Simulation summary

According to SevenNet-l3i5 (machine-learned potential), La_Ba in rhombohedral BaTiO3 (doped at 1 in 7, biaxially strained by -1% in the (0001) plane) has a ΔE_sub of -1.35 eV.
According to r²SCAN, Pb substituting for In in In2GaAlO6 in P-6m2 (1 in 6) has a ΔE_sub of 3.00 eV.
According to PBE, Zr_Ta in ordered Ta0.5Nb0.5P in No. 44 (substitution level 1/9) (remark: doubtful: it includes the strain energy of another functional's geometry) has a ΔE_sub of -0.48 eV.
At the PBEsol+D3(BJ) level, Hg_B in BPS4 in No. 82 (substitution level 1/5) (remark: doubtful: it includes the strain energy of another functional's geometry) shows a ΔE_sub of 2.40 eV.
According to r²SCAN, Au_Pd in face-centered cubic Pd (substitution level 1/27) has a ΔE_sub of -0.22 eV.
At the PBE level, Sb_Si (next to 4 Si) in ordered Sn0.25Si0.75 in No. 187 (substitution level 1/24) (remark: doubtful) shows a ΔE_sub of 0.50 eV.
At the LDA level, Be_Zn (next to 1 S and 3 Te) in ordered Cd0.6Zn0.4S0.8Te0.2 in No. 8 (substitution level 1/6) shows a ΔE_sub of -0.28 eV.
According to r²SCAN, Pb_As in NaSn2As2 in No. 166 (substitution level 1/14) (remark: doubtful: it includes the strain energy of another functional's geometry) has a ΔE_sub of 1.10 eV.
According to MACE-MPA-0+D3(BJ) (machine-learned potential), In_Mg in ordered Mg0.5Zn0.5Cl2 in No. 12 (+1.6% biaxial strain in the (100) plane ({0001} of the parent hexagonal lattice), 1 in 6 substituted) has a ΔE_sub of 2.92 eV.
At the PBE level, H substituting for O in YAuO2 in P63/mmc (under -1.5% of biaxial strain in the (0001) plane, 1 in 16) shows a ΔE_sub of 4.70 eV.
According to PET-OMat-S (machine-learned potential), Sn_P in ordered AlAs0.5P0.5 in No. 115 (substitution level 1/8) has a ΔE_sub of 2.66 eV.
According to PET-OMat-S (machine-learned potential), Bi_Cd (site 1 of 3) in BeCd3Zn2S6 in No. 156 (substitution level 1/9) has a ΔE_sub of 2.13 eV.
At the PET-MAD-S 1.6 (machine-learned potential) level, Sn_Al in GaAlO3 in No. 161 (substitution level 1/8) shows a ΔE_sub of 5.14 eV.
At the SevenNet-0 (machine-learned potential) level, Pd_Ni (next to 8 Al) in MnNi3Al2 in No. 123 (substitution level 1/12) shows a ΔE_sub of -0.43 eV.
According to PET-OMat-S (machine-learned potential), Sb_Ge in ordered CdZnSi0.5Ge0.5S4 in No. 12 (substitution level 1/4) has a ΔE_sub of 0.18 eV.
According to LDA, Ga_Sn (site 2 of 2) in SnC in No. 186 (substitution level 1/16) (remark: doubtful: it includes the strain energy of another functional's geometry) has a ΔE_sub of 0.29 eV.
According to r²SCAN, Hg_Al in Al2AsPO8 in No. 82 (substitution level 1/4) (remark: doubtful: it includes the strain energy of another functional's geometry) has a ΔE_sub of 9.80 eV.
According to LAK, Ta_W (site 1 of 2) in WSiC2 in No. 156 (substitution level 1/8) (remark: doubtful: it includes the strain energy of another functional's geometry) has a ΔE_sub of -1.15 eV.
At the PET-OMAD-S (machine-learned potential) level, Cd_Mg (11-fold site) in Mg3Au in No. 194 (doped at 1 in 24, biaxially strained by -0.8% in the (0001) plane) shows a ΔE_sub of 0.01 eV.
At the PBE level, Co_Ga in InGaNSb in No. 160 (substitution level 1/7) shows a ΔE_sub of -0.12 eV.
At the r²SCAN level, Ni_Ge in ordered TiSi0.75Ge0.25 in No. 69 (substitution level 1/4) shows a ΔE_sub of -0.50 eV.
According to optB88-vdW, N_O in LiNbO2 in No. 194 (substitution level 1/16) (remark: doubtful: it includes the strain energy of another functional's geometry) has a ΔE_sub of 2.92 eV.
At the PBEsol level, Ta_Hf in Hf2CO in No. 166 (substitution level 1/14) shows a ΔE_sub of 1.40 eV.
According to PET-OMAD-S (machine-learned potential), Zn_Al in ordered Ga0.5Al0.5P0.5Sb0.5 in No. 160 (substitution level 1/7) has a ΔE_sub of 0.44 eV.
According to PET-OMat-S (machine-learned potential), Zr_Hf in MgHfTiO5 in No. 12 (substitution level 1/6) has a ΔE_sub of 0.40 eV.
According to LDA, In_Pt (next to 3 Se and 3 Te) in a sheet of ordered PtS0.5SeTe0.5 (substitution level 1/8) (remark: doubtful: it includes the strain energy of another functional's geometry) has a ΔE_sub of -0.04 eV.
At the r²SCAN level, In_Pb in ScPb2TaO6 in No. 38 (substitution level 1/6) shows a ΔE_sub of 1.06 eV.
According to MACE-MPA-0+D3(BJ) (machine-learned potential), scandium-site mercury (6-fold site) in GaScO3 in Cm (substitution level 1/6) has a ΔE_sub of 8.22 eV.
According to PBEsol, P substituting for Ge (site 3 of 4) in SnSi3Ge4 in P3m1 (1 in 16) has a ΔE_sub of 0.40 eV.
According to PBE, Cd_Al in LaYAlGaO6 in No. 146 (substitution level 1/4) has a ΔE_sub of 7.66 eV.
According to r2SCAN+D3(BJ)-ATM, Sc substituting for Nb (site 2 of 2) in NbSiC2 in P3m1 (1 in 8) has a ΔE_sub of -0.13 eV.
According to PBE, P_C in Ga2CO in No. 156 (substitution level 1/9) (remark: doubtful: it includes the strain energy of another functional's geometry) has a ΔE_sub of -1.46 eV.